Simulation summary

rev-vdW-DF2 run on surface reaction CH2NH2_ads → CH2NH_ads + H_ads on CoSi2(110), Co/Si termination (remark: not checked against measurements) finished: surface reaction energy ΔE, each adsorbate in its own cell = 0.03 eV
r2SCAN-D4//ωB97X-D3(BJ) run on gaseous Mo(EtCp)(CO)2, name: dicarbonyl(ethylcyclopentadienyl)molybdenum (remark: not checked against measurements) finished: vertical electron affinity (VEA) = 1.37 eV, adiabatic electron affinity (EA_a) = 1.63 eV, first VDE of the corresponding monoanion = 1.89 eV
rev-vdW-DF2 run on transformation of surface-bound Ti(NH)Cl into surface-bound Ti(HCl)N on the nitrogen/titanium-terminated (100) face of TiN (remark: this method missed its lab check; probably too high; no saddle, and the path may rise further; a reactant or product has no intact minimum) finished: E_max(proposed path) − E(adsorbed reactant) = 2.96 eV
HSE06 on r2SCAN+rVV10 geometries run on sphalerite-type AlN with Y occupying 16.7% of the cation sublattice, stress-free, one quasi-random Al40Y8N48 cell (remark: not checked against measurements) finished: energy relative to the wurtzite-type (B4) structure = 86.7 meV per formula unit